DFT results

ScIrRuAs2 in F222
functional: PBEsol+DMFT
largest long-lived d-shell local moment in the paramagnetic state: 0.029 Bohr magnetons
maximum short-time (τ = 0) d-shell moment: 1.431 Bohr magnetons
mass enhancement factor: 1.043

ordered PbS0.625Se0.375 in Pm
functional: HSE
computed largest energy gap near the Fermi level: 0.838 eV
computed highest occupied to lowest unoccupied eigenvalue gap: 0.838 eV

Co3N in P6_322, germanium substituting for cobalt (GeCo), 1 of 18 replaced
functional: PET-OMat-S (machine-learned potential)
substitutional energy: 0.69 eV

MgPb2Sn2Se5 in Imm2
functional: BLYP
remark: doubtful: it includes the strain energy of another functional's geometry
E_f: -0.61 eV/atom

IrO2 in P4_2/mnm, cobalt substituting for iridium (CoIr), 25% Co substitution
functional: r²SCAN
a-axis length: 4.442 Å
cell length c: 3.079 Å
average distance from the dopant site to its 6 nearest neighbors: 1.913 Å
change in average atomic volume: -4.586 %

ScAlNb2O8 in Cm, neutral O vacancy (site 3 of 8), 36-atom cell, from the pure elements
functional: optB88-vdW
remark: doubtful: it includes the strain energy of another functional's geometry
defect formation energy: 6.27 eV

ScAgGa(10-10) surface in P-62m, 6.4 Å thick film
functional: HSE
computed E_gap: 0.00 eV

SnAu2InBi in P3m1
functional: r2SCAN+D3(BJ)-ATM
cell volume per atom: 27.8 A^3/atom